First-principles data

Calculations on a short-circuited capacitor of wurtzite Al0.67Sc0.33N (0001) between a Pt(111) bottom electrode and an Au(111) top electrode (8 cation planes thick, ordered alloy with zigzag chains of the rarer cation, fcc Pt and fcc Au strained to fit the film, abrupt single-domain model, polarized away from the top interface, at the interface that the polarization points toward) with r2SCAN+rVV10 (remark: not checked against measurements) yield a distance from the film's outermost cations to the electrode's first plane of 2.40 Å, a buckling of the electrode's first plane of 0.13 Å, a Bader charge of the nearer half of the electrode of -5.24 e/nm², a mean Bader charge of the film's outermost N of -2.19 e and a greatest height of the film's N beyond its outermost cations of -0.42 Å.
Calculations on ferroelectric t-KNbO3(001) (P4mm) between (001)-oriented iron plates with no voltage across them (17 cation planes thick, ending in KO, bcc Fe strained to fit the film, abrupt single-domain model, at the interface that the polarization points away from) with r2SCAN+rVV10 (remark: not checked against measurements) yield a distance from the film's outermost cations to the electrode's first plane of 2.41 Å, a buckling of the electrode's first plane of 0.51 Å, a Bader charge of the nearer half of the electrode of 2.39 e/nm², a mean magnetic moment in the electrode's first plane of 3.06 μB, a mean Bader charge of the film's outermost O of -1.23 e and a greatest height of the film's O beyond its outermost cations of 0.31 Å.
Calculations on ferroelectric t-PbZr0.5Ti0.5O3(001) (P4mm) between (001)-oriented rhodium plates with no voltage across them (17 cation planes thick, ending in (Zr,Ti)O2, ordered alloy, fcc Rh strained to fit the film, abrupt single-domain model, at the interface that the polarization points toward) with r2SCAN+rVV10 (remark: not checked against measurements; the electrode is strained by up to 6.0%) yield a distance from the film's outermost cations to the electrode's first plane of 2.22 Å, a buckling of the electrode's first plane of 0.52 Å, a Bader charge of the nearer half of the electrode of -1.46 e/nm², a mean Bader charge of the film's outermost O of -1.24 e and a greatest height of the film's O beyond its outermost cations of -0.12 Å.
With r2SCAN+rVV10, we obtain for a shorted capacitor of tetragonal (P4mm) PbTiO3 (001) between Co-ended CoAl(001) electrodes (16 cation planes thick, ending in TiO2 below and PbO above, CsCl-type CoAl strained to fit the film, abrupt single-domain model, polarized toward the top interface, at the interface that the polarization points away from) (remark: not checked against measurements) a distance from the film's outermost cations to the electrode's first plane of 2.12 Å, a buckling of the electrode's first plane of 0.00 Å, a Bader charge of the nearer half of the electrode of 2.73 e/nm², a mean Bader charge of the film's outermost O of -1.17 e and a greatest height of the film's O beyond its outermost cations of 0.28 Å.
Calculations on a shorted capacitor of polar (Pca21) Hf0.5Zr0.5O2 (001) between Mo(110) electrodes (8 cation planes thick, ordered alloy, bcc Mo strained to fit the film, abrupt single-domain model, polarization counted from cubic fluorite, with Zn in place of all the outermost cations and 1 O removed for each outermost cation at its top interface, polarized toward the top interface, at the interface that the polarization points toward) with r2SCAN+rVV10 (remark: not checked against measurements; the film became distorted at an interface; the film reconstructed here) yield a distance from the film's outermost cations to the electrode's first plane of 2.24 Å, a buckling of the electrode's first plane of 0.39 Å and a Bader charge of the nearer half of the electrode of 2.05 e/nm².
With r2SCAN+rVV10, we obtain for a polar o-phase (Pca21) Hf0.5Zr0.5O2 (111) layer between two grounded Ir (111) contacts (6 cation planes thick, ordered alloy, fcc Ir strained to fit the film, abrupt single-domain model, polarization counted from cubic fluorite, with 1/2 O removed for each outermost cation at its top interface, polarized toward the top interface, at the interface that the polarization points toward) (remark: not checked against measurements) a distance from the film's outermost cations to the electrode's first plane of 2.47 Å, a buckling of the electrode's first plane of 0.26 Å, a Bader charge of the nearer half of the electrode of -5.11 e/nm², a mean Bader charge of the film's outermost O of -1.27 e and a greatest height of the film's O beyond its outermost cations of 0.40 Å.
Calculations on the short-circuited TaN(111)/Pca2_1-Hf0.5Zr0.5O2(001)/TaN(111) heterostructure with each electrode terminated by its Ta plane (8 cation planes thick, ordered alloy, rock-salt TaN strained to fit the film, abrupt single-domain model, polarization counted from cubic fluorite, with 1/2 N added for each outermost cation at its top interface, polarized toward the top interface, at the interface that the polarization points toward) with r2SCAN+rVV10 (remark: not checked against measurements; an electrode reconstructed; the film became distorted at an interface; the film reconstructed here) yield a distance from the film's outermost cations to the electrode's first plane of 2.79 Å, a buckling of the electrode's first plane of 0.27 Å, a Bader charge of the nearer half of the electrode of 9.38 e/nm², a mean Bader charge of the film's outermost N of -1.73 e, a mean Bader charge of the film's outermost O of -1.33 e and a greatest height of the film's N beyond its outermost cations of 1.44 Å.
Calculations on a thin-film GaN(0001) capacitor (wurtzite phase, NbO2-terminated SrNbO3(001) electrodes, short-circuited) (8 cation planes thick, cubic perovskite SrNbO3 strained to fit the film, single domain, at the interface that the polarization points toward) with r2SCAN+rVV10 (remark: not checked against measurements; an interface reacted; the film reconstructed here) yield a distance from the film's outermost cations to the electrode's first plane of 3.07 Å, a buckling of the electrode's first plane of 1.18 Å, a Bader charge of the nearer half of the electrode of 1.66 e/nm², a mean Bader charge of the film's outermost N of -1.54 e and a greatest height of the film's N beyond its outermost cations of 1.39 Å.
With r2SCAN+rVV10, we obtain for a wurtzite-phase AlN(0001) layer between two platinum (111) contacts held at the same potential (8 cation planes thick, fcc Pt strained to fit the film, abrupt single-domain model, with 1/3 N added for each outermost cation at its top interface, polarized toward the top interface, at the interface that the polarization points toward) (remark: not checked against measurements; an electrode reconstructed) a distance from the film's outermost cations to the electrode's first plane of 2.74 Å, a buckling of the electrode's first plane of 0.63 Å, a Bader charge of the nearer half of the electrode of -2.40 e/nm², a mean Bader charge of the film's outermost N of -2.04 e and a greatest height of the film's N beyond its outermost cations of 1.71 Å.
With r2SCAN+rVV10, we obtain for a short-circuited Mo(110)/ZrO2(001)/Mo(110) capacitor with a polar Pca2_1 film (8 cation planes thick, bcc Mo strained to fit the film, abrupt single-domain model, polarization counted from cubic fluorite, with 1/2 O removed and 1/2 N added for each outermost cation at its top interface, polarized toward the top interface, at the interface that the polarization points away from) (remark: not checked against measurements) a distance from the film's outermost cations to the electrode's first plane of 2.77 Å, a buckling of the electrode's first plane of 0.27 Å, a Bader charge of the nearer half of the electrode of 2.88 e/nm², a mean Bader charge of the film's outermost O of -1.25 e and a greatest height of the film's O beyond its outermost cations of 1.47 Å.
Calculations on the short-circuited RuO2(100)/Pca2_1-Hf0.5Zr0.5O2(001)/RuO2(100) heterostructure with each electrode terminated by its O plane (8 cation planes thick, ordered alloy, rutile RuO2 strained to fit the film, abrupt single-domain model, polarization counted from cubic fluorite, with 1 O removed for each outermost cation at its top interface, polarized away from the top interface, at the interface that the polarization points away from) with r2SCAN+rVV10 (remark: not checked against measurements; an electrode reconstructed; the film reconstructed here) yield a distance from the film's outermost cations to the electrode's first plane of 1.22 Å, a buckling of the electrode's first plane of 0.28 Å and a Bader charge of the nearer half of the electrode of -7.29 e/nm².
Calculations on the TiN/Al0.67Sc0.33N/TiN stack in short circuit ((0001)-oriented wurtzite film, Ti-terminated (111) electrodes) (8 cation planes thick, ordered alloy with zigzag chains of the rarer cation, rock-salt TiN strained to fit the film, single domain, with 1/3 O added for each outermost cation at its top interface, polarized away from the top interface, at the interface that the polarization points toward) with r2SCAN+rVV10 (remark: not checked against measurements; the electrode is strained by up to 5.6%; an interface reacted) yield a distance from the film's outermost cations to the electrode's first plane of 2.62 Å, a buckling of the electrode's first plane of 0.20 Å, a Bader charge of the nearer half of the electrode of -0.23 e/nm², a mean Bader charge of the film's outermost N of -2.23 e and a greatest height of the film's N beyond its outermost cations of -0.54 Å.
Calculations on a short-circuited W(110)/Hf0.5Zr0.5O2(001)/W(110) capacitor with a polar Pca2_1 film (8 cation planes thick, ordered alloy, bcc W strained to fit the film, single domain, polarization counted from cubic fluorite, with Ge in place of all the outermost cations at its top interface, polarized toward the top interface, at the interface that the polarization points toward) with r2SCAN+rVV10 (remark: not checked against measurements; an interface reacted) yield a distance from the film's outermost cations to the electrode's first plane of 2.39 Å, a buckling of the electrode's first plane of 0.31 Å, a Bader charge of the nearer half of the electrode of 5.22 e/nm², a mean Bader charge of the film's outermost O of -1.18 e and a greatest height of the film's O beyond its outermost cations of 1.18 Å.
With r2SCAN+rVV10, we obtain for a PbZr0.5Ti0.5O3(001) thin-film capacitor (polar tetragonal P4mm phase) with Co-terminated CoAl(001) electrodes at zero bias (short circuit) (16 cation planes thick, ending in (Zr,Ti)O2 below and PbO above, ordered alloy, CsCl-type CoAl strained to fit the film, abrupt single-domain model, polarized toward the top interface, at the interface that the polarization points toward) (remark: not checked against measurements) a distance from the film's outermost cations to the electrode's first plane of 1.96 Å, a buckling of the electrode's first plane of 0.22 Å, a Bader charge of the nearer half of the electrode of 0.02 e/nm², a mean Bader charge of the film's outermost O of -1.20 e and a greatest height of the film's O beyond its outermost cations of -0.15 Å.
Calculations on a short-circuited Ru(0001)/wurtzite AlN(0001)/Ru(0001) capacitor (8 cation planes thick, hcp Ru strained to fit the film, abrupt single-domain model, with 1/3 N removed for each outermost cation at its top interface, polarized away from the top interface, at the interface that the polarization points toward) with r2SCAN+rVV10 (remark: not checked against measurements) yield a distance from the film's outermost cations to the electrode's first plane of 2.48 Å, a buckling of the electrode's first plane of 0.05 Å, a Bader charge of the nearer half of the electrode of -5.61 e/nm², a mean Bader charge of the film's outermost N of -2.38 e and a greatest height of the film's N beyond its outermost cations of -0.62 Å.
Calculations on a wurtzite AlN(0001) slab between two TiC(110) contacts held at equal potential (8 cation planes thick, rock-salt TiC strained to fit the film, single domain, at the interface that the polarization points toward) with r2SCAN+rVV10 (remark: not checked against measurements; an electrode reconstructed; an interface reacted) yield a distance from the film's outermost cations to the electrode's first plane of 2.09 Å, a buckling of the electrode's first plane of 0.43 Å, a Bader charge of the nearer half of the electrode of -5.30 e/nm², a mean Bader charge of the film's outermost N of -2.38 e and a greatest height of the film's N beyond its outermost cations of -0.34 Å.
With r2SCAN+rVV10, we obtain for a short-circuited W(110)/HfO2(001)/W(110) capacitor with a polar Pca2_1 film (8 cation planes thick, bcc W strained to fit the film, abrupt single-domain model, polarization counted from cubic fluorite, with 1/2 O removed for each outermost cation at its top interface, polarized away from the top interface, at the interface that the polarization points away from) (remark: not checked against measurements) a distance from the film's outermost cations to the electrode's first plane of 2.71 Å, a buckling of the electrode's first plane of 0.27 Å, a Bader charge of the nearer half of the electrode of -0.34 e/nm², a mean Bader charge of the film's outermost O of -1.26 e and a greatest height of the film's O beyond its outermost cations of 1.30 Å.
With r2SCAN+rVV10, we obtain for a shorted capacitor of polar (Pca21) Hf0.5Zr0.5O2 (111) between Ru(0001) electrodes (6 cation planes thick, ordered alloy, hcp Ru strained to fit the film, abrupt single-domain model, polarization counted from cubic fluorite, with Sc in place of all the outermost cations and 1/2 O removed for each outermost cation at its top interface, polarized toward the top interface, at the interface that the polarization points toward) (remark: not checked against measurements) a distance from the film's outermost cations to the electrode's first plane of 2.68 Å, a buckling of the electrode's first plane of 0.15 Å, a Bader charge of the nearer half of the electrode of -1.40 e/nm², a mean Bader charge of the film's outermost O of -1.26 e and a greatest height of the film's O beyond its outermost cations of 0.93 Å.
With r2SCAN+rVV10, we obtain for a polar o-phase (Pca21) ZrO2 (111) layer between two grounded Cr (111) contacts (6 cation planes thick, bcc Cr strained to fit the film, abrupt single-domain model, polarization counted from cubic fluorite, at the interface that the polarization points away from) (remark: not checked against measurements; the electrode is strained by up to 6.5%; an electrode reconstructed) a distance from the film's outermost cations to the electrode's first plane of 2.37 Å, a buckling of the electrode's first plane of 0.20 Å, a Bader charge of the nearer half of the electrode of 2.87 e/nm², a mean Bader charge of the film's outermost O of -1.34 e and a greatest height of the film's O beyond its outermost cations of 1.27 Å.
With r2SCAN+rVV10, we obtain for a short-circuited Hf(0001)/wurtzite Al0.75Y0.25N(0001)/Hf(0001) capacitor (8 cation planes thick, ordered alloy with zigzag chains of the rarer cation, hcp Hf strained to fit the film, single domain, at the interface that the polarization points toward) (remark: not checked against measurements; the electrode is strained by up to 5.0%; an interface reacted) a distance from the film's outermost cations to the electrode's first plane of 2.48 Å, a buckling of the electrode's first plane of 0.16 Å, a Bader charge of the nearer half of the electrode of 6.38 e/nm², a mean Bader charge of the film's outermost N of -2.21 e and a greatest height of the film's N beyond its outermost cations of 2.29 Å.
Calculations on a shorted capacitor of wurtzite Al0.67Sc0.33N (0001) on Pt(111) and under W-ended WN(0001) (8 cation planes thick, ordered alloy with zigzag chains of the rarer cation, fcc Pt and NiAs-type WN strained to fit the film, abrupt single-domain model, polarized toward the top interface, at the interface that the polarization points toward) with r2SCAN+rVV10 (remark: not checked against measurements) yield a distance from the film's outermost cations to the electrode's first plane of 2.58 Å, a buckling of the electrode's first plane of 0.24 Å, a Bader charge of the nearer half of the electrode of -3.75 e/nm², a mean Bader charge of the film's outermost N of -2.21 e and a greatest height of the film's N beyond its outermost cations of -0.42 Å.